Simulation summary

Ta2Pt2AlIn (P-4m2) / SevenNet-l3i5 (machine-learned potential) / Voigt–Reuss–Hill shear modulus: 25.74 GPa / E_VRH: 73.19 GPa / elastic stiffness c11: 194.5 GPa / elastic stiffness c12: 145.0 GPa / elastic stiffness c13: 130.6 GPa / elastic stiffness c33: 199.0 GPa
PbCuF₄ (C2/m) / DFT-PBEsol / Voigt–Reuss–Hill shear modulus: 20.21 GPa / E_VRH: 53.13 GPa / largest single-site spin moment (m_max): 0.674 μB / Hill-averaged Poisson ratio: 0.314 / aggregate compressional wave velocity V_P: 3.436 km/s / shear sound speed (polycrystalline): 1.788 km/s